First-principles data

A Cu substitutional on Ge in alpha-quartz GeO2 [P3_121] was studied in HSE06 (remark: this charge state isn't settled), where its distance from the Cu atom to its nearest neighbour, O (charge +4) equals 1.89 Å and its displacement of the Cu atom from the lattice site (charge +4) equals 2.39 Å.